Relaxed structures from a DFT study of a W vacancy near the interface of amorphous HfO2 on monolayer WSe2

They can include metastable forms and reference structures, such as a clean host or a free molecule. Learned potentials proposed many of the starting structures, and made any amorphous part.

A periodic cell (H8Hf50O104Se32W15), relaxed in r2SCAN+rVV10:
209
Lattice="13.1978 0 0 0 11.4296 0 0 0 20.1295" pbc="T T T"
Se 11.933 0.663 1.514
Se 0.377 3.487 1.485
Se 8.66 6.42 1.535
Se 0.371 9.18 1.534
Se 8.67 0.663 1.581
Se 3.727 3.45 1.617
Se 7.033 3.52 1.556
Se 10.343 3.499 1.571
Se 2.023 6.295 1.585
Se 11.963 6.348 1.555
Se 5.312 6.359 1.567
Se 10.293 9.248 1.588
Se 6.968 9.306 1.634
Se 3.605 9.253 1.686
Se 5.318 0.667 1.835
Se 2.186 0.54 1.957
W 12.006 2.526 3.237
W 8.686 2.57 3.234
W 1.962 2.727 3.249
W 0.363 5.344 3.235
W 3.684 5.371 3.248
W 7.035 5.432 3.195
W 10.315 5.433 3.204
W 2.006 8.202 3.221
W 11.954 8.248 3.231
W 8.64 8.304 3.239
W 0.208 11.045 3.229
W 10.327 11.169 3.25
W 5.45 2.632 3.324
W 5.314 8.248 3.254
W 7.083 11.208 3.331
Se 2.316 0.488 4.373
Se 3.684 3.495 4.933
Se 10.336 3.533 4.875
Se 7.117 3.597 4.917
Se 2.007 6.32 4.895
Se 5.358 6.33 4.853
Se 8.665 6.384 4.867
Se 11.935 6.352 4.907
Se 0.389 9.187 4.916
Se 3.697 9.176 4.855
Se 6.975 9.244 4.922
Se 10.304 9.232 4.901
Se 8.743 0.708 4.957
Se 11.965 0.664 4.962
Se 0.36 3.499 4.979
Se 5.518 0.798 5.114
H 5.788 6.689 7.075
O 5.444 3.464 7.24
H 2.81 5.704 7.195
H 8.493 7.021 7.33
H 0.404 0.362 7.526
O 3.536 6.098 7.697
O 0.166 10.858 7.671
O 0.962 2.087 7.753
O 10.995 2.498 7.813
O 6.131 6.318 7.901
Hf 5.983 1.705 7.981
O 8.404 7.72 7.993
O 2.829 9.393 8.19
O 4.032 0.976 8.256
O 7.987 1.35 8.422
O 13.105 5.04 8.486
O 1.052 7.676 8.543
Hf 12.7 3.161 8.624
Hf 5.01 4.694 8.729
O 11.947 8.651 8.902
O 6.037 11.146 8.905
O 10.689 6.401 9.026
Hf 2.415 1.899 9.075
O 3.174 3.81 9.137
Hf 3.007 7.529 9.114
Hf 0.666 9.659 9.099
Hf 9.923 2.018 9.338
Hf 10.017 8.268 9.305
O 5.016 8.537 9.336
Hf 4.087 10.494 9.269
Hf 6.838 7.479 9.483
O 8.78 3.746 9.588
Hf 12.743 6.697 9.556
O 5.838 2.895 9.654
O 9.871 11.208 9.705
O 8.111 9.2 9.847
O 2.104 11.408 9.79
Hf 7.803 11.232 9.862
O 0.848 2.916 10.233
O 6.506 5.47 10.19
O 4.093 6.059 10.213
O 11.758 1.336 10.26
O 11.306 3.643 10.323
Hf 9.921 5.183 10.591
O 1.642 6.244 10.603
O 2.251 9.045 10.621
O 8.795 7.031 10.719
O 13.058 10.578 10.915
Hf 7.285 3.324 10.993
Hf 2.359 4.364 11.001
O 8.376 1.452 11.069
O 3.186 2.119 11.113
O 13.12 8.021 11.193
O 10.493 8.978 11.214
O 4.283 10.77 11.341
Hf 11.163 11.106 11.331
O 11.572 6.066 11.396
O 6.389 7.841 11.582
O 7.056 10.499 11.677
Hf 12.635 2.645 11.806
Hf 1.7 10.995 11.824
Hf 5.231 6.064 11.896
O 8.848 4.344 12.107
Hf 1.721 7.74 12.13
Hf 8.444 8.747 12.063
O 6.282 1.902 12.28
Hf 4.381 1.287 12.418
O 0.872 4.232 12.384
O 3.749 4.689 12.391
O 6.319 4.429 12.518
O 3.818 7.809 12.455
Hf 5.27 9.37 12.597
O 0.756 1.242 12.658
O 11.25 1.237 12.73
Hf 11.695 7.65 12.655
O 9.363 10.663 12.873
Hf 7.63 0.518 13.118
O 1.358 9.497 13.165
O 11.78 3.704 13.346
O 2.945 0.16 13.354
O 9.734 8.045 13.501
O 0.439 7.087 13.603
O 5.595 11.295 13.618
O 7.142 8.937 13.704
O 11.906 9.521 13.67
O 8.552 2.245 13.786
Hf 7.84 4.219 13.917
O 3.685 2.472 13.987
Hf 0.031 5.043 14.134
O 7.97 6.221 14.094
O 5.222 6.305 14.067
Hf 10.525 2.394 14.248
O 11.436 6.191 14.155
Hf 4.273 4.354 14.432
Hf 1.869 1.525 14.466
O 2.671 5.591 14.606
O 4.79 8.999 14.627
O 0.688 3.123 14.846
Hf 10.228 10.026 14.774
O 6.234 3.871 15.078
O 9.595 4.253 15.138
Hf 6.627 7.534 15.082
Hf 0.332 9.397 15.062
O 7.688 11.355 15.112
Hf 9.743 6.488 15.153
O 10.224 0.643 15.288
Hf 3.488 7.286 15.269
O 1.212 11.237 15.45
Hf 5.618 10.738 15.562
O 2.054 8.594 15.79
O 10.152 8.345 15.938
O 11.921 10.298 16.036
O 11.497 2.594 16.101
O 13.145 5.184 16.159
O 7.939 6.846 16.44
O 5.186 7.104 16.417
O 2.288 2.07 16.488
O 4.214 3.978 16.536
O 6.055 1.133 16.648
O 6.662 9.352 16.601
O 12.887 8.005 16.827
O 4.001 11.071 16.825
Hf 8.296 0.772 16.941
O 8.122 2.856 16.88
Hf 0.233 3.218 16.904
Hf 11.392 0.575 17.133
Hf 6.186 3.387 17.074
O 10.197 5.835 17.091
O 2.942 6.582 17.094
O 9.602 10.604 17.164
Hf 10.084 3.722 17.258
Hf 1.938 0.144 17.417
O 0.077 1.187 17.605
Hf 1.671 8.003 17.845
Hf 10.788 8.911 17.795
Hf 12.361 6.126 17.902
O 9.961 1.681 17.994
O 6.444 5.133 18.049
Hf 3.204 3.109 18.092
O 11.892 4.097 18.17
Hf 4.732 6.473 18.238
Hf 8.161 6.432 18.321
O 1.368 9.949 18.326
Hf 5.069 0.496 18.437
O 1.41 3.766 18.38
O 7.305 0.055 18.546
O 8.858 8.374 18.604
Hf 7.067 9.431 18.555
O 5.215 2.572 18.667
O 11.735 10.544 18.707
O 3.09 1.118 18.826
O 9.003 4.576 18.93
O 0.786 6.613 18.892
O 11.261 7.412 18.937
O 6.453 7.493 18.919
O 3.592 8.074 18.945
H 12.684 10.41 18.896
O 3.622 4.961 19.151
H 2.701 5.282 19.24
H 4.076 8.898 19.215
O 5.259 10.096 19.186
H 8.472 3.987 19.483

A periodic cell (H8Hf50O104Se32W15, charge -1, net moment 1 μB), relaxed in r2SCAN+rVV10:
209
Lattice="13.1978 0 0 0 11.4296 0 0 0 20.1295" pbc="T T T"
Se 1.826 0.726 1.416
Se 11.88 0.659 1.546
Se 0.326 3.534 1.526
Se 8.64 6.394 1.543
Se 8.622 0.63 1.599
Se 3.695 3.376 1.631
Se 6.992 3.47 1.56
Se 10.292 3.498 1.551
Se 2.029 6.3 1.586
Se 5.286 6.353 1.582
Se 11.951 6.361 1.561
Se 0.413 9.211 1.573
Se 10.3 9.227 1.58
Se 6.973 9.269 1.643
Se 3.607 9.368 1.787
Se 5.221 0.575 1.871
W 1.91 2.503 3.185
W 8.663 2.553 3.237
W 11.922 2.556 3.223
W 3.657 5.338 3.242
W 0.356 5.393 3.244
W 7.001 5.392 3.192
W 10.301 5.412 3.207
W 2.075 8.194 3.237
W 8.651 8.281 3.247
W 11.951 8.252 3.235
W 0.322 11.146 3.209
W 5.434 2.536 3.323
W 5.34 8.243 3.297
W 10.291 11.128 3.254
W 7.058 11.138 3.358
Se 2.11 0.545 4.691
Se 11.932 0.662 4.91
Se 3.63 3.391 4.872
Se 0.351 3.491 4.91
Se 10.297 3.529 4.894
Se 7.078 3.552 4.907
Se 2.021 6.307 4.913
Se 5.336 6.281 4.855
Se 8.644 6.35 4.86
Se 11.924 6.36 4.915
Se 0.434 9.226 4.873
Se 10.315 9.211 4.919
Se 8.72 0.681 4.962
Se 3.748 9.11 4.982
Se 7.008 9.188 4.955
Se 5.496 0.734 5.161
H 2.886 5.783 7.085
H 5.827 6.656 7.058
O 5.423 3.459 7.237
H 8.493 7.038 7.312
H 0.409 0.349 7.479
O 3.546 6.106 7.714
O 0.146 10.869 7.7
O 0.963 2.102 7.759
O 10.991 2.511 7.815
Hf 5.984 1.695 7.949
O 6.152 6.304 7.902
O 8.408 7.723 7.991
O 2.816 9.404 8.21
O 4.039 0.979 8.277
O 7.989 1.354 8.423
O 13.103 5.045 8.5
O 1.053 7.679 8.549
Hf 12.702 3.164 8.617
Hf 5.012 4.687 8.725
O 11.949 8.653 8.909
O 6.044 11.142 8.895
O 10.69 6.404 9.026
Hf 2.414 1.904 9.071
O 3.176 3.812 9.144
Hf 3.008 7.529 9.112
Hf 0.672 9.666 9.101
Hf 9.921 2.023 9.332
Hf 10.018 8.271 9.3
O 5.02 8.54 9.33
Hf 4.092 10.5 9.271
Hf 6.839 7.48 9.476
O 5.848 2.899 9.644
O 8.78 3.75 9.587
Hf 12.745 6.703 9.56
O 9.87 11.21 9.7
O 8.113 9.203 9.844
O 2.107 11.418 9.805
Hf 7.803 11.237 9.856
O 0.848 2.919 10.234
O 6.511 5.472 10.199
O 4.102 6.066 10.211
O 11.759 1.34 10.253
O 11.304 3.646 10.329
Hf 9.922 5.187 10.587
O 1.651 6.25 10.607
O 2.25 9.055 10.636
O 8.798 7.037 10.717
O 13.053 10.58 10.923
Hf 7.28 3.328 10.988
Hf 2.363 4.364 11.002
O 8.379 1.455 11.069
O 3.191 2.135 11.119
O 13.125 8.024 11.2
O 10.495 8.982 11.213
O 4.304 10.773 11.338
Hf 11.159 11.113 11.326
O 11.57 6.072 11.397
O 6.394 7.846 11.58
O 7.066 10.501 11.678
Hf 12.636 2.649 11.8
Hf 1.691 10.992 11.829
Hf 5.235 6.071 11.895
O 8.845 4.353 12.103
Hf 1.729 7.741 12.134
Hf 8.449 8.751 12.06
O 6.286 1.904 12.277
Hf 4.386 1.285 12.41
O 0.874 4.236 12.382
O 3.747 4.705 12.395
O 6.312 4.428 12.525
O 3.828 7.814 12.455
Hf 5.28 9.371 12.601
O 0.756 1.245 12.658
O 11.251 1.246 12.722
Hf 11.7 7.656 12.658
O 9.372 10.667 12.871
Hf 7.638 0.521 13.114
O 1.361 9.495 13.175
O 2.948 0.163 13.346
O 11.78 3.711 13.338
O 9.737 8.049 13.5
O 0.447 7.079 13.601
O 5.604 11.297 13.62
O 7.148 8.937 13.705
O 11.912 9.517 13.684
O 8.557 2.249 13.783
Hf 7.848 4.225 13.914
O 3.695 2.474 13.982
Hf 0.029 5.044 14.13
O 7.975 6.226 14.097
O 5.233 6.312 14.074
Hf 10.531 2.402 14.244
O 11.439 6.195 14.153
Hf 4.294 4.354 14.427
Hf 1.878 1.532 14.462
O 2.693 5.588 14.624
O 4.801 8.997 14.633
O 0.689 3.126 14.834
Hf 10.228 10.032 14.784
O 6.25 3.875 15.079
O 9.602 4.257 15.13
Hf 6.638 7.539 15.095
Hf 0.342 9.399 15.072
O 7.712 11.352 15.103
Hf 9.749 6.491 15.155
O 10.248 0.65 15.277
Hf 3.505 7.282 15.286
O 1.226 11.24 15.445
Hf 5.634 10.735 15.563
O 2.061 8.583 15.792
O 10.166 8.345 15.939
O 11.933 10.3 16.043
O 11.506 2.604 16.094
O 13.154 5.189 16.153
O 7.953 6.843 16.447
O 5.203 7.108 16.435
O 2.291 2.083 16.474
O 4.234 3.975 16.53
O 6.077 1.131 16.64
O 6.683 9.354 16.606
O 12.895 8.011 16.832
O 4.018 11.068 16.809
Hf 8.308 0.775 16.935
O 8.137 2.859 16.871
Hf 0.251 3.221 16.897
Hf 11.406 0.583 17.127
Hf 6.207 3.402 17.081
O 10.216 5.831 17.082
O 2.964 6.591 17.115
O 9.617 10.605 17.134
Hf 10.098 3.726 17.255
Hf 1.952 0.153 17.413
O 0.088 1.193 17.591
Hf 10.811 8.915 17.792
Hf 12.373 6.123 17.903
Hf 1.683 8.008 17.857
O 9.971 1.682 17.985
Hf 3.224 3.12 18.09
O 6.457 5.145 18.055
O 11.906 4.095 18.165
Hf 8.177 6.443 18.335
Hf 4.748 6.489 18.267
O 1.39 9.954 18.307
Hf 5.09 0.503 18.43
O 1.432 3.788 18.359
O 7.329 0.06 18.542
O 8.876 8.384 18.595
Hf 7.083 9.44 18.569
O 5.247 2.579 18.663
O 11.721 10.563 18.71
O 3.133 1.135 18.773
O 9.016 4.58 18.92
O 0.793 6.617 18.894
O 11.265 7.408 18.926
O 6.473 7.502 18.928
O 3.592 8.075 18.986
H 12.654 10.458 18.972
O 3.653 4.957 19.158
O 5.271 10.1 19.173
H 2.735 5.275 19.273
H 4.068 8.902 19.259
H 8.512 3.999 19.505

A periodic cell (H8Hf50O104Se32W15, charge -2, net moment 2 μB), relaxed in r2SCAN+rVV10:
209
Lattice="13.1978 0 0 0 11.4296 0 0 0 20.1295" pbc="T T T"
Se 1.838 0.721 1.451
Se 0.317 3.528 1.545
Se 6.968 3.471 1.549
Se 10.283 3.512 1.548
Se 8.615 6.406 1.529
Se 8.623 0.648 1.572
Se 11.877 0.669 1.563
Se 3.663 3.405 1.631
Se 1.998 6.305 1.603
Se 5.26 6.329 1.574
Se 11.932 6.377 1.563
Se 0.409 9.228 1.599
Se 10.284 9.241 1.577
Se 6.934 9.283 1.635
Se 5.218 0.612 1.796
Se 3.6 9.324 1.799
W 1.92 2.532 3.212
W 8.648 2.559 3.221
W 11.897 2.564 3.233
W 6.986 5.392 3.182
W 10.272 5.428 3.201
W 8.628 8.294 3.229
W 11.926 8.271 3.241
W 0.319 11.174 3.234
W 5.381 2.575 3.311
W 3.635 5.342 3.253
W 0.325 5.392 3.254
W 2.048 8.186 3.264
W 5.292 8.21 3.278
W 10.265 11.139 3.25
W 7.034 11.197 3.311
Se 2.112 0.54 4.692
Se 8.688 0.694 4.947
Se 11.9 0.67 4.919
Se 3.614 3.421 4.899
Se 0.324 3.496 4.925
Se 7.057 3.548 4.889
Se 10.265 3.546 4.888
Se 1.987 6.298 4.924
Se 5.33 6.277 4.858
Se 8.614 6.37 4.851
Se 11.891 6.372 4.913
Se 0.411 9.231 4.889
Se 6.958 9.225 4.902
Se 10.278 9.224 4.915
Se 3.72 9.052 5.018
Se 5.456 0.736 5.13
H 3.005 5.868 6.978
H 5.886 6.646 7.052
O 5.443 3.461 7.243
H 8.507 7.082 7.301
H 0.443 0.328 7.452
O 3.575 6.103 7.726
O 0.171 10.86 7.706
O 0.99 2.081 7.754
O 10.982 2.541 7.793
Hf 6 1.689 7.923
O 6.193 6.306 7.908
O 8.432 7.743 8.005
O 2.836 9.398 8.221
O 4.064 0.972 8.282
O 8.001 1.362 8.421
O 13.111 5.018 8.528
O 1.071 7.669 8.547
Hf 12.717 3.128 8.597
Hf 5.04 4.689 8.723
O 11.969 8.65 8.916
O 6.064 11.14 8.904
O 10.71 6.397 9.044
Hf 2.437 1.896 9.071
O 3.211 3.799 9.144
Hf 3.025 7.519 9.107
Hf 0.699 9.657 9.099
Hf 9.931 2.042 9.313
Hf 10.045 8.264 9.315
O 5.046 8.536 9.346
Hf 4.112 10.495 9.28
Hf 6.864 7.49 9.485
O 5.875 2.9 9.644
O 8.789 3.764 9.596
Hf 12.771 6.689 9.564
O 9.883 11.239 9.681
O 2.134 11.411 9.813
O 8.145 9.214 9.869
Hf 7.815 11.25 9.866
O 11.837 1.342 10.145
O 0.883 2.925 10.217
O 6.528 5.492 10.207
O 4.11 6.056 10.219
O 11.304 3.629 10.332
Hf 9.942 5.183 10.608
O 1.663 6.24 10.603
O 2.274 9.043 10.64
O 8.832 7.043 10.739
O 13.077 10.57 10.916
Hf 7.294 3.325 10.995
Hf 2.397 4.364 10.988
O 8.378 1.462 11.071
O 3.217 2.132 11.123
O 13.148 8.016 11.204
O 10.527 9.003 11.225
Hf 11.195 11.145 11.261
O 11.599 6.058 11.41
O 4.319 10.77 11.351
O 6.424 7.853 11.6
O 7.074 10.51 11.692
Hf 12.67 2.657 11.762
Hf 1.713 10.968 11.84
Hf 5.258 6.077 11.899
O 8.867 4.345 12.123
Hf 1.757 7.732 12.14
Hf 8.48 8.774 12.074
O 6.3 1.914 12.313
Hf 4.397 1.286 12.428
O 0.907 4.216 12.373
O 3.78 4.695 12.39
O 6.342 4.442 12.526
O 3.857 7.811 12.474
O 0.755 1.223 12.645
O 11.228 1.299 12.591
Hf 5.311 9.382 12.613
Hf 11.732 7.65 12.664
O 9.375 10.659 12.893
Hf 7.648 0.521 13.148
O 1.392 9.469 13.176
O 11.794 3.716 13.303
O 2.957 0.158 13.356
O 9.77 8.061 13.524
O 0.466 7.053 13.585
O 5.608 11.294 13.639
O 7.197 8.954 13.729
O 11.973 9.471 13.747
O 8.596 2.241 13.805
Hf 7.857 4.214 13.93
O 3.689 2.471 13.992
Hf 0.043 5.029 14.109
O 7.989 6.218 14.127
O 5.261 6.308 14.083
Hf 10.572 2.393 14.203
O 11.45 6.189 14.16
Hf 4.287 4.353 14.425
Hf 1.864 1.514 14.465
O 2.7 5.6 14.591
O 4.855 8.999 14.639
O 0.661 3.09 14.814
Hf 10.278 9.971 14.781
O 7.674 0.033 15.148
O 10.548 0.566 15.087
O 6.242 3.851 15.078
O 9.61 4.256 15.143
Hf 6.653 7.551 15.104
Hf 0.377 9.333 15.135
Hf 9.764 6.48 15.176
Hf 3.539 7.293 15.263
O 1.192 11.244 15.451
Hf 5.612 10.761 15.602
O 2.204 8.67 15.776
O 10.18 8.309 15.997
O 11.478 2.612 16.086
O 13.158 5.141 16.117
O 11.953 10.155 16.192
O 5.217 7.129 16.443
O 2.267 2.086 16.473
O 4.212 3.992 16.531
O 7.951 6.871 16.477
O 13.133 7.845 16.645
O 6.037 1.148 16.724
O 6.655 9.408 16.666
O 3.995 11.095 16.831
O 8.099 2.876 16.901
Hf 0.225 3.206 16.89
Hf 11.401 0.576 17.04
Hf 8.226 0.79 17.037
O 9.561 10.662 16.959
Hf 6.167 3.395 17.087
O 10.205 5.831 17.102
O 2.972 6.561 17.072
Hf 10.085 3.733 17.251
Hf 1.92 0.14 17.415
O 0.056 1.178 17.583
Hf 12.4 6.155 17.82
Hf 1.711 7.98 17.827
O 9.947 1.659 17.925
Hf 10.623 8.999 17.864
Hf 3.182 3.127 18.09
O 11.897 4.117 18.134
O 6.442 5.144 18.052
Hf 4.717 6.456 18.254
O 1.373 9.922 18.259
O 1.39 3.78 18.358
Hf 8.124 6.432 18.36
Hf 5.03 0.532 18.506
O 7.293 0.048 18.634
O 5.195 2.612 18.684
O 8.803 8.422 18.65
Hf 6.961 9.433 18.66
O 3.081 1.149 18.785
O 11.352 7.514 18.826
O 11.495 10.671 18.76
O 8.994 4.587 18.924
O 0.79 6.602 18.866
O 6.426 7.477 18.951
O 3.585 8.028 18.985
O 3.601 4.957 19.156
O 5.168 10.103 19.197
H 12.362 10.595 19.185
H 2.69 5.284 19.302
H 4.022 8.853 19.31
H 8.513 4.012 19.535

A periodic cell (H8Hf50O104Se32W15, charge -4), relaxed in r2SCAN+rVV10:
209
Lattice="13.1978 0 0 0 11.4296 0 0 0 20.1295" pbc="T T T"
Se 1.857 0.791 1.456
Se 6.993 3.511 1.531
Se 8.641 6.439 1.52
Se 8.643 0.695 1.575
Se 11.887 0.727 1.556
Se 3.679 3.481 1.613
Se 0.336 3.579 1.553
Se 10.302 3.56 1.55
Se 2.022 6.352 1.606
Se 5.293 6.367 1.574
Se 11.963 6.434 1.563
Se 0.477 9.294 1.629
Se 6.986 9.313 1.579
Se 10.33 9.291 1.572
Se 5.251 0.659 1.695
Se 3.671 9.354 1.79
W 1.971 2.619 3.209
W 8.656 2.606 3.218
W 11.909 2.609 3.235
W 7.01 5.416 3.176
W 10.301 5.479 3.197
W 5.383 8.276 3.248
W 8.658 8.34 3.208
W 11.966 8.324 3.241
W 10.282 11.194 3.247
W 0.333 11.273 3.236
W 5.381 2.644 3.279
W 0.34 5.438 3.256
W 3.659 5.386 3.251
W 2.118 8.211 3.287
W 7.054 11.182 3.281
Se 2.124 0.611 4.674
Se 5.369 6.348 4.844
Se 8.637 6.415 4.837
Se 8.672 0.724 4.926
Se 11.902 0.723 4.928
Se 0.344 3.543 4.922
Se 3.643 3.483 4.898
Se 7.055 3.574 4.885
Se 10.276 3.596 4.883
Se 2.008 6.326 4.929
Se 11.914 6.429 4.912
Se 0.463 9.295 4.875
Se 7.011 9.259 4.898
Se 10.306 9.269 4.902
Se 3.749 9.097 4.99
Se 5.424 0.742 5.075
H 3.084 5.919 6.914
H 5.943 6.574 7.037
O 5.425 3.451 7.252
H 8.487 7.13 7.274
H 0.445 0.312 7.427
O 3.579 6.095 7.732
O 0.164 10.861 7.725
O 0.987 2.071 7.761
O 10.956 2.55 7.786
Hf 5.988 1.665 7.862
O 6.214 6.27 7.925
O 8.412 7.764 8.005
O 2.816 9.393 8.235
O 4.055 0.962 8.284
O 7.981 1.354 8.408
O 1.058 7.652 8.549
Hf 12.699 3.1 8.592
O 13.086 4.996 8.561
Hf 5.039 4.671 8.738
O 11.956 8.645 8.916
O 6.052 11.131 8.895
O 10.692 6.4 9.037
Hf 2.435 1.893 9.072
Hf 3.019 7.504 9.097
Hf 0.693 9.642 9.095
O 3.199 3.801 9.152
Hf 9.897 2.044 9.299
Hf 10.027 8.268 9.312
O 5.041 8.531 9.332
Hf 4.107 10.486 9.288
Hf 6.851 7.484 9.49
O 5.873 2.888 9.639
O 8.761 3.764 9.587
Hf 12.754 6.681 9.565
O 9.856 11.239 9.665
O 2.134 11.412 9.835
O 8.124 9.22 9.881
Hf 7.786 11.256 9.873
O 11.832 1.336 10.104
O 0.872 2.908 10.217
O 6.523 5.479 10.241
O 4.121 6.076 10.22
O 11.271 3.614 10.338
Hf 9.917 5.178 10.592
O 1.665 6.227 10.604
O 2.263 9.037 10.646
O 8.819 7.048 10.726
O 13.047 10.556 10.899
Hf 7.268 3.316 11.001
Hf 2.384 4.345 11
O 8.367 1.474 11.051
O 3.22 2.152 11.127
O 13.138 7.999 11.202
O 10.511 9.02 11.221
Hf 11.175 11.151 11.23
O 11.573 6.049 11.402
O 4.349 10.755 11.35
O 6.413 7.855 11.611
O 7.069 10.52 11.715
Hf 12.66 2.642 11.754
Hf 1.667 10.946 11.844
Hf 5.251 6.078 11.918
O 8.828 4.377 12.109
Hf 1.761 7.715 12.142
Hf 8.475 8.778 12.078
O 6.289 1.889 12.317
Hf 4.382 1.261 12.422
O 0.891 4.189 12.372
O 3.758 4.712 12.396
O 11.199 1.299 12.548
O 3.849 7.806 12.506
O 0.728 1.206 12.642
O 6.296 4.412 12.559
Hf 11.738 7.621 12.672
Hf 5.321 9.386 12.66
O 9.353 10.654 12.932
Hf 7.625 0.519 13.196
O 1.358 9.442 13.175
O 2.924 0.142 13.316
O 11.781 3.696 13.3
O 0.47 6.973 13.543
O 9.777 8.037 13.507
O 7.223 8.959 13.735
O 5.579 11.286 13.688
O 8.611 2.249 13.761
O 11.976 9.424 13.779
Hf 7.857 4.217 13.934
O 3.695 2.448 13.99
Hf 0.033 4.989 14.121
O 7.981 6.218 14.144
O 5.28 6.304 14.107
Hf 10.575 2.368 14.2
O 11.448 6.165 14.172
Hf 4.32 4.323 14.421
Hf 1.864 1.472 14.488
O 2.743 5.561 14.628
O 4.888 8.972 14.66
O 0.658 3.051 14.807
Hf 10.277 9.948 14.787
O 10.657 0.53 15.034
O 6.27 3.825 15.105
O 9.593 4.232 15.147
Hf 6.659 7.585 15.143
O 7.606 0.195 15.2
Hf 9.758 6.467 15.181
Hf 0.366 9.34 15.164
Hf 3.567 7.276 15.263
O 1.066 11.258 15.43
O 2.176 8.607 15.727
Hf 5.508 10.833 15.689
O 10.145 8.29 15.998
O 11.473 2.609 16.081
O 13.176 5.107 16.125
O 11.92 10.096 16.249
O 3.686 11.124 16.29
O 2.227 2.093 16.492
O 4.227 3.921 16.521
O 7.954 6.854 16.5
O 5.228 7.148 16.484
O 13.12 7.804 16.634
O 6.68 9.434 16.631
O 8.091 2.849 16.94
Hf 0.249 3.166 16.911
O 9.532 10.665 16.88
Hf 11.426 0.565 17.019
O 5.991 1.094 17
Hf 8.206 0.771 17.122
Hf 6.177 3.404 17.129
O 10.23 5.803 17.079
O 2.999 6.569 17.082
Hf 10.091 3.713 17.257
Hf 2.036 0.108 17.378
O 0.055 1.158 17.577
Hf 12.374 6.136 17.804
Hf 1.689 7.938 17.813
O 9.961 1.639 17.913
Hf 10.594 9.008 17.868
Hf 3.216 3.08 18.097
O 11.898 4.092 18.14
O 6.439 5.17 18.056
O 1.415 9.887 18.18
Hf 4.706 6.463 18.303
O 1.417 3.719 18.388
Hf 8.114 6.45 18.394
O 8.768 8.445 18.619
Hf 6.892 9.436 18.62
O 3.294 1.081 18.706
O 7.415 0.021 18.821
O 5.233 2.784 18.808
O 11.316 7.507 18.798
O 11.407 10.698 18.767
O 8.998 4.602 18.918
O 0.757 6.567 18.856
O 5.097 10.22 18.875
O 6.412 7.492 18.985
Hf 5.315 0.73 19.08
O 3.587 4.94 19.128
O 3.48 7.915 19.094
H 2.677 5.261 19.28
H 12.192 10.69 19.33
H 8.556 4.048 19.579
H 3.64 8.521 19.855
